Si(111), with one H on each top Si atom, etch step (*Si)GeI3 + H(g) → *Si• + GeHI3(g) (H• breaking the last Ge-Si back bond, from the Ge side), 1.15 nm² cell by HSE06-D3(BJ)//r2SCAN+rVV10 with a CCSD(T) cluster correction (remark: this method missed its lab check on barriers; semilocal DFT tends to lower or remove radicals' barriers) => activation barrier (from the adsorbed state) 0.32 eV, transition-state energy (relative to the separated reactants) 0.34 eV
amorphous SiO$_2$ film surface with an areal OH density of 4.1/nm², reaction O-H* + SiH2(NEt2)2 → O-SiH2(NEt2)* + HNEt2 (SiH2(NEt2)2 = bis(diethylamino)silane), 1.45 nm² cell by ωB97M-V//r2SCAN+rVV10 (remark: r2SCAN+rVV10 missed its lab check on barriers; one patch of a glass that a learned potential made; the reference surface relaxed to a lower form; the slab has a lower form) => activation barrier (from the adsorbed state) 0.25 eV, transition-state energy (relative to the separated reactants) -0.91 eV